single B atom inserted into amorphous Ta2N, in one cell, at the most stable site, with nearby atoms Ta 2.30, Ta 2.33, Ta 2.36, Ta 2.43, Ta 2.44, Ta 2.47, Ta 2.49 Å away, without zero-point energy by RPBE on rescaled r2SCAN geometries (remark: not checked against measurements; a learned potential made the glass) => solution energy at the most stable site (per atom, from α-rhombohedral B) -1.47 eV
α-cristobalite SiO2(101) with surface densities of 2.4 × 10^14 cm⁻² OSiMe3 and 2.4 × 10^14 cm⁻² OH, etch step (*O)Si(CH3)3 + HCl(g) + H2O(g) → (*O)SiCl(CH3)2 + CH4(g) + H2O(g) (HCl replacing CH3, with H2O as the proton's relay), 1.63 nm² cell by r2SCAN+rVV10 => change in zero-point energy from the adsorbed state to the transition state -0.07 eV, zero-point vibrational energy correction to the TS energy, with separated reactants as the zero of energy 0.11 eV, ZPVE correction to the pre-reaction co-adsorption energy of both molecules 0.18 eV, ZPVE correction to ΔE_rxn (separated products relative to separated reactants) 0.07 eV
Si0.5Ge0.5(100)-(2×1), with one H on each dimer atom, etch step H(g) → H (on its neighbour Si), with the surface's Ge-Si parted (the first reaction of H• near the Ge-Si dimer bond of (*Si)2(*SiH)GeH), at a site where one Si atom starts bonded to H at 1.49, Ge at 2.38, Ge at 2.39, Ge at 2.44 Å, 1.22 nm² cell by HSE06-D3(BJ)//r2SCAN+rVV10 with a CCSD(T) cluster correction (remark: not checked against measurements; one random arrangement of the alloy) => energy of reaction, separated reactants to product -1.12 eV
bare Ru(0001), Cl atom (in Cl3W; bonded to W) of the adsorbed product of the step WCl4* → WCl3* + Cl* (earlier: WCl5 dissociates at its bond to Cl), coverage 0.99 per nm² by RPBE ΔSCF on r2SCAN+rVV10 geometries (remark: its lab check passed, but had no case like this; the product may have lower forms) => Cl 2p3/2 core-electron binding energy (CEBE) from E_F on a scale anchored to one measured line 197.98 eV
CH3CO on CsCl-type RuSi(110) terminated by both Ru and Si by rev-vdW-DF2 => net Bader charge of the adsorbate -0.31 e, ΔWF on adsorption, 0.97 nm² per adsorbate -0.39 eV, highest-frequency harmonic mode of the adsorbate 3029 cm⁻¹
two-atom system of uncharged Mg and Ca in free space, lowest electronic state found, spin-unrestricted by scalar-relativistic r2SCAN => difference between the numbers of majority- and minority-spin electrons at 1.3 Å 2, difference between the numbers of majority- and minority-spin electrons at 1.4 Å 2, difference between the numbers of majority- and minority-spin electrons at 1.5 Å 2, difference between the numbers of majority- and minority-spin electrons at 1.6 Å 2, difference between the numbers of majority- and minority-spin electrons at 1.8 Å 2, difference between the numbers of majority- and minority-spin electrons at 2 Å 2
MoF3 adsorbed on Mo(321) by detailed balance with unit sticking on r2SCAN+rVV10//rev-vdW-DF2 (remark: the same calculation in rev-vdW-DF2 missed its lab check on binding energies; some starts fell apart, so it may be short-lived) => log10 k_des(200 °C) in s⁻¹ -37.3, log10 k_des(300 °C) in s⁻¹ -27.6, log10 k_des(400 °C) in s⁻¹ -20.9
Ge (Fd-3m), in tension along [221], other stresses relaxed by r2SCAN => spacing of the Ge-Ge neighbours stretched most by the load at 0% strain in tension 2.460 Å, spacing of the Ge-Ge neighbours stretched most by the load at 1% strain in tension 2.474 Å, spacing of the Ge-Ge neighbours stretched most by the load at 2.5% strain in tension 2.496 Å, spacing of the Ge-Ge neighbours stretched most by the load at 5% strain in tension 2.533 Å, spacing of the Ge-Ge neighbours stretched most by the load at 7.5% strain in tension 2.574 Å, spacing of the Ge-Ge neighbours stretched most by the load at 10% strain in tension 2.620 Å
one Sr atom on defect-free freestanding single-layer 1H-MoTe2, where it lands, in a periodic sheet of 63 atoms by HSE06+rVV10 on r2SCAN+rVV10 geometries => top filled electronic level, measured from the vacuum level on the side where the atom sits -3.49 eV, LUMO energy relative to the vacuum level on the atom's side -3.13 eV
Gd-doped layered hexagonal GaN (8.33% of cation sites, layers held flat), clamped to the wurtzite phase's (0001) plane at +2% biaxial strain, one quasi-random Ga44Gd4N48 cell by HSE06 on r2SCAN+rVV10 geometries (remark: not checked against measurements) => total energy difference with respect to the wurtzite-phase film 429.4 meV per formula unit
amorphous HfO2 on an amorphous InGaZnO4 substrate, O atom (bonded to 1 H at 0.97 Å and 2 Hf at 2.23 to 2.25 Å; bonded to the added H; at the interface) at interstitial H (charge +1; 0.4 Å into the amorphous HfO2 from the interface) in a stack by PBEsol ΔSCF on HSE06 geometries (remark: atoms' shifts narrowly missed their lab check; one small model of the interface; includes a wider rearrangement of the stack) => defect-induced shift in the O 1s binding energy of the same atom 1.39 eV, O 1s core-level shift in the initial-state approximation, with respect to the same atom in the absence of the defect 0.71 eV, core-hole screening contribution to the O 1s shift with respect to the same atom in the absence of the defect 0.68 eV
amorphous Ta2O5 surface with an OH density of 4.7 nm⁻², MoCl5 adsorbed on a full inhibitor layer of acetylacetone (enol) (bound by Hacac + OH* → C5H7O2* + H2O; 3.1 per nm²), 1.27 nm² cell by r2SCAN+rVV10 (remark: not checked against measurements; one patch of a glass that a learned potential made; the slab has a lower form) => adsorption energy of the intact molecule, negative when bound -1.09 eV
amorphous oxide of In and Ga in the atomic ratio 1:1, O atom (bonded to 2 In and 2 Ga; 3.35 Å from the defect) at interstitial H (charge -1; as a hydroxyl; nearest metals Ga at 2.3 Å, In at 2.5 Å, In at 2.7 Å, In at 2.7 Å and In at 2.9 Å) by HSE06 on r2SCAN geometries (remark: such values missed their lab check; a learned potential made the glass; metals trap two of the electrons, and in HSE06 such forms are almost never as stable as charge +1) => ¹⁷O NMR quadrupolar coupling parameter C_Q -2.47 MHz
amorphous In-Zn oxide (In:Zn = 1:2), O atom (bonded to 1 In and 3 Zn; 3.18 Å from the defect) at an O vacancy holding two H (charge +2; as one H on metal and a hydroxyl; the missing O was bonded to 2 In and 2 Zn; nearest metals Zn at 1.9 Å, In at 2.0 Å, In at 2.3 Å, Zn at 3.0 Å and Zn at 3.5 Å) by r2SCAN (remark: not checked against measurements; a learned potential made the glass; without the cell's charged background, about 0.2 eV higher per unit of positive charge; with the core hole its sign may differ) => O 1s XPS binding energy shift (initial-state approximation) referenced to the mean of all O sites in the defect-free film 0.62 eV, O 1s binding energy shift in the initial-state approximation, relative to the same atom without the defect 0.08 eV
SiMe2(NMe2)2 adsorbed on bare β-Ga2O3(010), coverage 0.73 per nm², intact by r2SCAN+rVV10 (remark: the surface is metastable, as it has a lower form; at best metastable, as a reacted form is lower in r2SCAN+rVV10) => length of the shortest adsorbate-to-surface N-Ga bond 2.09 Å, largest change in Si-N bond length on adsorption 0.111 Å, largest change in C-N bond length on adsorption 0.057 Å, largest change in Si-C bond length on adsorption -0.024 Å
beta-Si3N4 (P63/m), substitutional arsenic on the nitrogen site, 6h N site, neutral, As relaxed off the site, 1e20 defects/cm³ by r2SCAN + T-matrix and Boltzmann transport (remark: this method missed its lab check; this method makes the pure crystal's conductivity far too high) => mean defect scattering rate of 2 THz phonons 2.0 ns⁻¹, mean defect scattering rate of 3 THz phonons 130 ns⁻¹, mean defect scattering rate of 4 THz phonons 120 ns⁻¹, mean defect scattering rate of 6 THz phonons 150 ns⁻¹, mean defect scattering rate of 8 THz phonons 120 ns⁻¹, mean defect scattering rate of 12 THz phonons 130 ns⁻¹
the gas-phase dissociative electron attachment e⁻ + AlMe3(thf) → AlMe2(thf)⁻ (as loosely held pieces) + CH3, thf: tetrahydrofuran by ωB97M-V//ωB97X-D3(BJ) (remark: not checked against measurements) => thermochemical threshold E_th(0 K) 3.42 eV
dissociative ionization of gaseous HCHO into CH2 + O⁺ + 2 e⁻ by electron impact by CCSD(T)//ωB97X-D3(BJ) (remark: not checked against measurements) => thermochemical threshold E_th(0 K) 21.12 eV
HfZrO4 (Pc), C on O's site next to a vacancy of O, polar orthorhombic phase, Hf and Zr in alternate (001) planes, charge +3, spin 1/2, on the O site with 1 Hf and 2 Zr at a mean 2.11 Å and the O site with 2 Hf and 1 Zr at a mean 2.11 Å, about C1 symmetry, nucleus: O with 1 C at 1.40 Å, 1 Hf at 2.17 Å and 2 Zr at 2.21 to 2.28 Å, 1.4 Å from the atom with the most spin by PBEsol on HSE06 geometries => Fermi contact hyperfine coupling a_iso of ¹⁷O -3.03 MHz, ¹⁷O anisotropic hfi parameter (A∥ − a)/2 -15.9 MHz, C_Q(¹⁷O) -5.81 MHz, N↑ − N↓ in the atom's Voronoi cell 0.100 electrons
H-covered Si(001)-2×1, reaction H* + H* → H2(g) (recombinative desorption; both atoms leave one Si atom) with both atoms from the first of two neighbouring top atoms that aren't dimerised (SiH-H and GeH-H), 2.36 nm² cell by HSE06-D3(BJ)//r2SCAN+rVV10 (remark: r2SCAN+rVV10 missed its lab check on barriers) => energy barrier 1.98 eV, energy barrier of the reverse surface reaction, from adsorbed products 0.21 eV
amorphous HfO2 with 6.7 OH per nm², band of the antisymmetric Hf-O stretch of OH bonded to two Hf (one mode per cell), 1.2 nm² cell by rev-vdW-DF2 (remark: one small patch, and a learned potential made the glass) => average bond length for the stretching mode 2.078 Å
gas-phase electron-impact dissociative ionization e + CFI2 → CFI⁺ + I + 2e by B2GP-PLYP-D3(BJ)//ωB97X-D3(BJ) (remark: not checked against measurements) => thermochemical threshold E_th(0 K) 10.70 eV
dissociative ionization of gaseous PdOBr into PdBr + O⁺ + 2 e⁻ by electron impact by B2GP-PLYP-D3(BJ)//ωB97X-D3(BJ) (remark: not checked against measurements) => thermochemical threshold E_th(0 K) 15.95 eV
gas-phase reaction Zr(NMe2)4(AsH3) → Zr(NMe2)4 + AsH3 by PBE0-D3(BJ) (remark: a ligand is only loosely held) => Zr-As bond distance to the departing ligand in the reactant complex 3.985 Å, total WMBO to the leaving ligand 0.02, Bader fragment charge of the leaving ligand before dissociation 0.00 e, vertical electronic dissociation energy (unrelaxed fragments) 24 kJ/mol
amorphous Ga-Zn oxide (Ga:Zn = 1:1), Ga atom (neighbours O at 1.77 and 1.83 Å; H at 1.75 Å; nearest metal Zn at 2.62 Å; 1.63 Å from the defect) with the most spin in its sphere at an O vacancy holding one H (charge 0; as H on metal; the missing O was bonded to 2 Ga and 1 Zn; nearest metals Ga at 1.6 Å, Ga at 1.9 Å, Zn at 2.5 Å, Zn at 3.0 Å and Zn at 3.3 Å) by r2SCAN (remark: not checked against measurements; a learned potential made the glass; this method's Ga and In couplings were 30 to 70% too small in two measured radicals; the isotropic part lacks core polarization; this form is never the stable one in HSE06) => Ga-69 isotropic HFCC 1987 MHz, smallest-magnitude ⁶⁹Ga A-tensor principal value 1907 MHz, ⁶⁹Ga hyperfine tensor eigenvalue of second-largest magnitude 1917 MHz, largest-magnitude principal value of the ⁶⁹Ga hyperfine tensor 2137 MHz
rutile TiO2 supercell (8 formula units) with 1 In and 1 V substituting for Ti atoms, lowest arrangement found, stress-free, space group P1, the ideal rutile cell's axes a ≤ b by PBEsol (remark: not checked against measurements) => a-axis length 4.647 Å, length of lattice vector b 4.654 Å, c-axis lattice constant 2.972 Å, formula unit volume V_fu 32.14 Å^3, maximum lattice angle deviation from 90° 0.5 °
MoSi2 (I4/mmm), C11b structure, in tension along [100], other stresses relaxed by r2SCAN => volume change at 1% tensile strain 0.6 %, volume change at 2.5% tensile strain 1.6 %, volume change at 5% tensile strain 3.2 %, volume change at 7.5% tensile strain 4.9 %, volume change at 10% tensile strain 6.5 %, volume change at 12.5% tensile strain 8.1 %
gaseous Fe(C4H6)(CO), name: (butadiene)(carbonyl)iron by binary-encounter-Bethe (BEB) theory on Hartree-Fock orbitals with an ωB97M-V threshold (remark: not checked against measurements; Hartree-Fock's electronic state may differ from DFT's; spin-contaminated) => total electron-impact ionization cross section at 8 eV 0.116 Å², total electron-impact ionization cross section at 10 eV 0.628 Å², total electron-impact ionization cross section at 12 eV 1.21 Å², total electron-impact ionization cross section at 15 eV 2.22 Å², total electron-impact ionization cross section at 20 eV 4.76 Å², total electron-impact ionization cross section at 30 eV 9.10 Å²
surface reaction RhCl(PF3)2(ads) + Si(ads) → Rh(PF3)2(ads) + SiCl(ads) on Rh(111) by optB88-vdW//rev-vdW-DF2 (remark: this method puts whole depositions too far uphill) => reaction energy for separately adsorbed reactants and products -0.15 eV
dissociative electron capture by gaseous Si2HCl5 to form the SiCl3⁻ anion and neutral SiHCl2, parent molecule: pentachlorodisilane by CCSD(T)//ωB97X-D3(BJ) (remark: not checked against measurements) => thermochemical threshold E_th(0 K) 0.41 eV
pristine (001) facet of C54-type TiSi2, surface Ti atom (bonded to 8 Si, and to F of the adsorbate; 2.1 Å below the adsorbate-free surface's top heavy atom) beside intact adsorbed MoF6, coverage 0.64 per nm² by PBEsol ΔSCF on r2SCAN+rVV10 geometries (remark: its lab check passed, but had no case like this; the thin slab distorts; the surface is metastable, as it has a lower form; partly dissociated, with a bond stretched by over 18%; its calibration, in a metal, may not carry over; at best metastable, as a reacted form is lower; a bond of the surface opens) => Ti 2p3/2 core-electron binding energy (CEBE) from E_F on a scale anchored to one measured line 453.93 eV
wurtzite ZnO, (0001) film at +3% biaxial strain by PBEsol (remark: not checked against measurements) => static relative permittivity ε_r normal to c at constant strain 10.77, static dielectric tensor component ε_33 at fixed strain 11.67